Calculated properties

Within r²SCAN, CeTl in #47 (remark: the magnetic order is undecided) is found to have a largest atomic moment of 1.20 μB, a magnetisation of 0.00 T, a size of the spin polarisation at Fermi level of 0.0 % and a lead of parallel spins over the best other order of -1 meV per magnetic atom. Within r²SCAN, Ce$_{3}$SnN in #221 (remark: the magnetic order is undecided) is found to have a largest atomic moment of 0.84 μB, a magnetisation of 0.00 T, a size of the spin polarisation at Fermi level of 0.0 % and a lead of parallel spins over the best other order of -3 meV per magnetic atom. Within r²SCAN, Ca$_{3}$GeN in #221 (remark: the magnetic order is undecided) is found to have a largest atomic moment of 0.30 μB, a magnetisation of 0.06 T, a size of the spin polarisation at Fermi level of 44 % and a lead of parallel spins over the best other order of 2 meV per magnetic atom. Within r²SCAN, RbCeTe$_{2}$ in #166 is found to have a largest atomic moment of 1.05 μB, a magnetisation of 0.00 T and a lead of parallel spins over the best other order of -1 meV per magnetic atom. Within r²SCAN, Cr$_{3}$GaN in #115 is found to have a largest atomic moment of 2.43 μB, a magnetisation of 0.00 T, a size of the spin polarisation at Fermi level of 0.0 % and a lead of parallel spins over the best other order of -235 meV per magnetic atom.